Mg17AgAl11 (Cm)
functional: r2SCAN
Fermi-level DOS projected onto Ag 4d orbitals (per eV per Ag atom): 0.043
Fermi-level DOS projected onto Al 3p orbitals (per eV per Al atom): 0.31

RbBaMoF6 (P-31c)
functional: r2SCAN+U
magnetic moment: 0.33 Bohr magnetons per atom

C8H12N6O3 (P-1)
functional: r2SCAN+rVV10
2p orbital population per C atom (occupied states): 2.3
occupied C 2p band centre relative to the VBM: -6.30 eV
1s orbital population per H atom (occupied states): 0.5
occupied H 1s band centre relative to the VBM: -7.20 eV
2p orbital population per O atom (occupied states): 4.7
occupied O 2p band centre relative to the VBM: -4.49 eV

BaCuHg2F8 (P-1)
functional: r2SCAN
effective mass of holes at an angle of 2° to [01−1]: 16 m0
hole effective mass at 4 degrees from the direction perpendicular to the bc plane: 34 m0

Hf3Fe (Immm)
functional: r2SCAN
Fermi-level DOS projected onto Hf 5d orbitals (per eV per Hf atom): 0.62
Fermi-level DOS projected onto Fe 3d orbitals (per eV per Fe atom): 0.42

Mg2Au3Zn4 (C2/m)
functional: r2SCAN
density of states at the Fermi level with spin-orbit coupling: 0.20 per eV per atom

CsTl(SeH)2 (I4/m)
functional: r2SCAN+rVV10
electric field gradient V_zz at Cs: -2.49 ×10²¹ V/m²
quadrupole asymmetry parameter for cesium: 0.00
absolute value of eQV_zz/h at the cesium nucleus: 0.206 MHz
highest nuclear quadrupole resonance frequency of cesium: 0.044 MHz
electric field gradient V_zz at Tl: -1.75 ×10²¹ V/m²
quadrupole asymmetry parameter for thallium: 0.00

Mg3TaIr4 (P4/mmm)
functional: r2SCAN
mean Bader effective charge Q_B of Mg: 1.62 e
mean Bader effective charge Q_B of Ta: 1.67 e
mean Bader effective charge Q_B of Ir: -1.63 e